We ran r2SCAN+rVV10 on AsSe5 in Cm, monoclinic and found that its shortest Se–Se bond length is 2.32 angstrom and its NN As–Se separation is 2.47 angstrom.

We ran DFT-r2SCAN on Y2Pt4InGa3 in P-4m2 and found that its color coordinate L* is 76, its a* value is 0.00, its colour coordinate b* is 13 and its C* is 13.

When the Nb-Mo-Zn compound NbMoZn4 in F-43m, cubic is calculated with DFT-r2SCAN, the spectral position of the reflectivity minimum is 660 nm and the minimum reflectance of the dip is 52 %.

We ran DFT-r2SCAN on alpha-copper(II) iodate and found that its m*_DOS (electrons) is 6.5 m0, its effective DOS Nc (T = 300 K) is 4.1e+20 per cm³, its gap to the next-higher conduction band in the same spin channel is 0.02 eV, its hole density-of-states effective mass is 22 m0, its NV (300 K) is 2.6e+21 per cm³ and its energy offset ΔE to the next same-spin valence band is 0.00 eV.